DFT results

r²SCAN predicts that Mg5Zn2Sn (I4/mcm, No. 140) has an ε2^inter(3 eV) of 9.6 and an ε2^inter(5 eV) of 1.8.
r²SCAN predicts that ordered Mg0.5Zn0.5S (Pna21, No. 33) has a bulk modulus of 68 GPa.